Al$_{5}$Rh$_{4}$Ru in P4/mmm by r²SCAN => PDOS(E$_{F}$) of ruthenium 4d orbitals per eV per atom of Ru 0.59, PDOS(E$_{F}$) of rhodium 4d orbitals per eV per atom of Rh 0.26, PDOS(E$_{F}$) of aluminum 3p orbitals per eV per atom of Al 0.093
AlGaFe$_{6}$ in Cmmm by r²SCAN => PDOS(E$_{F}$) of iron 3d orbitals per eV per atom of Fe 0.39, PDOS(E$_{F}$) of gallium 4s orbitals per eV per atom of Ga 0.027, PDOS(E$_{F}$) of gallium 4p orbitals per eV per atom of Ga 0.28, PDOS(E$_{F}$) of aluminum 3p orbitals per eV per atom of Al 0.28